Computed values

With PET-OMat-S (machine-learned potential), we obtain for AlGa2Mn3 (Cmmm, No. 65) (strained +4.5% in shear between [010] and [001]) an energy relative to the unstrained structure of 7.912 meV per atom and a shear stress of 4.294 GPa. Calculations on BaNiO3 (barium nickelate) (P63mc, No. 186) (+3% [11-20] uniaxial strain) with PBEsol yield an energy relative to the unstrained structure of 4.576 meV per atom and a σ_uniaxial (tensile > 0) of 3.652 GPa. Calculations on TiSiO4 (titanium orthosilicate) (F-43m, No. 216) (under biaxial strain of -1.5% in the (001) plane) with r²SCAN yield an energy relative to the unstrained structure of 2.793 meV per atom and a direction-averaged in-plane stress σ_ip (positive for tension) of -1.373 GPa. Calculations on Al4GaN5 (Immm, No. 71) (+3% [010] uniaxial strain) with PET-OMat-S (machine-learned potential) yield an energy relative to the unstrained structure of 6.365 meV per atom and a σ_uniaxial (tensile > 0) of 7.491 GPa. With r²SCAN, we obtain for Al5P2As3 (I-4m2, No. 119) (under biaxial strain of -2% in the (110) plane) an energy relative to the unstrained structure of 7.246 meV per atom and a direction-averaged in-plane stress σ_ip (positive for tension) of -2.708 GPa. Calculations on WSTe (R3m, No. 160) (under biaxial strain of -1% in the (0001) plane) with r²SCAN+D3(BJ) yield an energy relative to the unstrained structure of 3.016 meV per atom and a direction-averaged in-plane stress σ_ip (positive for tension) of -2.280 GPa. Calculations on fluorite cadmium fluoride (-2.25% [111] uniaxial strain, lateral dimensions fixed) with PBEsol+D3 yield an energy relative to the unstrained structure of 3.764 meV per atom and a σ_uniaxial (tensile > 0) of -4.176 GPa. Calculations on alpha-germanium nitride (-1.2% [11-20] uniaxial strain) with r²SCAN yield an energy relative to the unstrained structure of 1.444 meV per atom and a σ_uniaxial (tensile > 0) of -3.081 GPa. With r²SCAN+SOC, we obtain for In4AsPSb2 (Cm, No. 8) (strained +1.2% in shear between [010] and [100]) an energy relative to the unstrained structure of 0.279 meV per atom and a shear stress of 0.241 GPa. Calculations on Ge2SeTe (R3m) (+3% uniaxial strain along [1-100]) with r²SCAN+rVV10 yield an energy relative to the unstrained structure of 4.107 meV per atom and a σ_uniaxial (tensile > 0) of 1.610 GPa. With PBEsol, we obtain for AlN (aluminum nitride) (strained +4.5% in shear between [1-100] and [11-20]) an energy relative to the unstrained structure of 8.029 meV per atom and a shear stress of 5.452 GPa. Calculations on Sc4PSe3 (Pm-3m, No. 221) (under biaxial strain of +2% in the (111) plane) with HSE06 yield an energy relative to the unstrained structure of 7.199 meV per atom and a direction-averaged in-plane stress σ_ip (positive for tension) of 2.891 GPa. Calculations on Mo2STe3 (P-3m1) (-2% biaxial strain in the (0001) plane) with BEEF-vdW yield an energy relative to the unstrained structure of 10.45 meV per atom and a direction-averaged in-plane stress σ_ip (positive for tension) of -3.357 GPa. With PBEsol, we obtain for Ca3S2Se (P-3m1, No. 164) (under biaxial strain of -2.4% in the (10-10) plane) an energy relative to the unstrained structure of 10.64 meV per atom and a direction-averaged in-plane stress σ_ip (positive for tension) of -3.039 GPa. With AM05, we obtain for rock-salt CdS (Fm-3m) (-1% biaxial strain in the (001) plane) an energy relative to the unstrained structure of 2.135 meV per atom and a direction-averaged in-plane stress σ_ip (positive for tension) of -1.767 GPa. Calculations on PdTa (P4/nmm, No. 129) (-0.8% [100] uniaxial strain) with EAM (force field) yield an energy relative to the unstrained structure of 0.180 meV per atom and a σ_uniaxial (tensile > 0) of -0.424 GPa.